Simulation summary

When tetragonal VO₂ (I4₁/amd) is calculated with r2SCAN+U, the largest atom-resolved magnetic moment is 0.88 μ_B, the magnetisation μ_0M is 0.35 T and the FM stabilisation energy against the most favourable competing order is 14.4 meV per magnetic atom.